Calculated properties

Task: estimate the hybrid DFT (HSE06) result for Al₂S₃ (R3̄c).
Answer: computed least direct gap 3.69 eV and computed band gap with spin-orbit coupling 3.37 eV
In the lab, Al2S3 (P61) shows a band gap of 4.1 eV. In the lab, Al2S3 (wurtzite) shows a band gap of 4.1 eV (298 K).

Task: estimate the r2SCAN+rVV10 result for NaAgBiBr₅ (C2/c).
Answer: computed least direct gap 2.79 eV and computed band gap with spin-orbit coupling 2.00 eV

Task: estimate the hybrid DFT (HSE06) result for C₄H₄ClNOS (P2₁/c).
Answer: computed least direct gap 4.30 eV and computed band gap with spin-orbit coupling 4.16 eV

Q: What does GW (G0W0@r2SCAN) give for Bi₆O₈S (R3̄)?
A: The computed least direct gap is 3.39 eV, the quasiparticle weight at valence top is 0.76, the quasiparticle weight at conduction bottom is 0.81, the computed band gap with spin-orbit coupling is 2.90 eV and the computed least direct gap with spin-orbit coupling is 3.16 eV.

Task: estimate the GW (G0W0@r2SCAN) result for LuTaO₄ (I4₁/a).
Answer: computed least direct gap 6.77 eV, quasiparticle weight at valence top 0.78, quasiparticle weight at conduction bottom 0.81, computed band gap with spin-orbit coupling 6.61 eV and computed least direct gap with spin-orbit coupling 6.72 eV

Q: What does hybrid DFT (HSE06) give for CoP (Cmc2₁)?
A: The computed least direct gap is 0.56 eV, the computed band gap with spin-orbit coupling is 0.44 eV and the computed least direct gap with spin-orbit coupling is 0.55 eV.

Task: estimate the hybrid DFT (HSE06) result for In₂ZrI₆ (R3̄).
Answer: computed least direct gap 2.05 eV, computed band gap with spin-orbit coupling 1.90 eV and computed least direct gap with spin-orbit coupling 1.99 eV

Task: estimate the hybrid DFT (HSE06) result for Ag₃ClF₅ (C2/m).
Answer: computed least direct gap 1.12 eV